Simulation summary

[r2SCAN+rVV10] cubic BiK2O6Ta (311) in Fm-3m: surface energy = 1.2 J/m2
[HSE06, with the vacuum from r2SCAN+rVV10] cubic PaS4Tl3 (110) in I-43m: ionisation energy by HSE06 = 5.46 eV, electron affinity by HSE06 = 3.88 eV
[VASP (PBEsol with hybrid band edges)] solid solution of 40 mol% BAs in BP, Be-doped at a level of 10^18.5 cm⁻³, grown under hydrogen (10^−3 bar, 900 °C, anion share 0.25) and thermally annealed at 575 °C (remark: an upper limit): log10 of the compensating charge per cm³ = 12
[DFT (PBEsol)] cation-first ZnCdSe2/GaIn3As4 interface with GaIn3As4 under +0% strain: size of the barrier's strain = 2.10 %
[r2SCAN meta-GGA] orthorhombic AcOSe in Cmce: theoretical band gap = 1.1 eV
[our DFT code (LDA)] TiC on ten monolayers of aluminum nitride on GaN strained by −2.2%, with indium in plane 5 of the channel (remark: planes in order from the GaN): sheet density = 8.88 10¹²/cm², mean barrier height = 2.52 eV, least buckling of a nitride plane = 0.59 Å, depth of the electron gas = 10.1 Å, subband splitting = 1.02 eV
[r2SCAN meta-GGA] orthorhombic Mg3O4Rb2 in Ibam: theoretical band gap = 3.7 eV
[our DFT code (PBEsol)] Si: silicon with 1 C and 1 Si added, in charge state +2, structure 8a873e: energy from the start = 0.13 eV